[RPBE ΔSCF on r2SCAN+rVV10 geometries] clean Rh(111), surface Rh atom (bonded to 9 Rh, and to C of the adsorbate; 0.1 Å above the adsorbate-free surface's top heavy atom) beside intact adsorbed HCHO, coverage 1.01 per nm²: Rh 3d5/2 binding energy (referenced to the Fermi level, calibrated to one measured line) = 306.99 eV, Rh 3d5/2 binding energy shift relative to the substrate peak = -0.23 eV